We ran DFT-r2SCAN on the Cl-decorated Σ17 [001](530) symmetric tilt GB of bcc-Mo (substituting for Mo, 3.46 solute atoms per nm²) (remark: the solute changed the boundary's structure) and found that its closest Cl-Mo approach is 2.44 Å, its Bader-analysis charge state of the chlorine solute (negative = electrons gained) is -0.82 e and its change in grain boundary normal expansion with respect to the clean boundary is 0.10 Å.